Crystal & Symmetry & Method & Remark & Pugh's ratio B/G & Longitudinal elastic wave velocity (vl) [km/s] & Shear wave velocity [km/s] & Debye-averaged speed of sound [km/s] & ΘD [K] & Minimum lattice thermal conductivity κ_min [W m⁻¹ K⁻¹] \\
\hline
Sc3Cu2Zn3 & P-62m & r2SCAN meta-GGA & metallic, and in good metals electrons carry most of the heat & 2.30 & 5.01 & 2.63 & 2.94 & 339 & 0.86 \\
Y6RuAg5 & Cmmm & r2SCAN meta-GGA & metallic, and in good metals electrons carry most of the heat & 2.67 & 4.05 & 2.03 & 2.27 & 238 & 0.56 \\
BaYAgTe3 & P21/m & r²SCAN+rVV10 & - & 1.84 & 3.28 & 1.84 & 2.05 & 190 & 0.37 \\
Remeika phase Sm3Ir4Sn13 & - & r2SCAN meta-GGA & metallic, and in good metals electrons carry most of the heat & 1.79 & 4.17 & 2.36 & 2.63 & 275 & 0.61 \\
Zr2NiAl3 & P6_3/mmc & r2SCAN meta-GGA & metallic, and in good metals electrons carry most of the heat & 1.45 & 6.80 & 4.08 & 4.51 & 527 & 1.3 \\
HfMoIr6 & P4/mmm & r2SCAN meta-GGA & metallic, and in good metals electrons carry most of the heat & 1.54 & 5.55 & 3.28 & 3.63 & 439 & 1.1 \\
Nb2Ni9Al & P4/mmm & r2SCAN meta-GGA & metallic, and in good metals electrons carry most of the heat & 2.41 & 6.23 & 3.22 & 3.60 & 472 & 1.4 \\
columbite MgNb2O6 & - & r2SCAN meta-GGA & - & 1.98 & 7.11 & 3.91 & 4.35 & 577 & 1.6 \\
CrTiV2O6 & R3 & r²SCAN+U & - & 2.44 & 8.29 & 4.27 & 4.78 & 658 & 2.0 \\
Cd4OS3 & Pmn2_1 & r2SCAN meta-GGA & - & 4.16 & 4.23 & 1.80 & 2.04 & 214 & 0.54 \\
Co3Ga3Ge & R-3m & r2SCAN meta-GGA & metallic, and in good metals electrons carry most of the heat & 2.14 & 5.62 & 3.01 & 3.37 & 427 & 1.2 \\
Cu2Al2Te3S & C2 & r²SCAN+rVV10 & - & 2.21 & 4.55 & 2.41 & 2.70 & 276 & 0.62 \\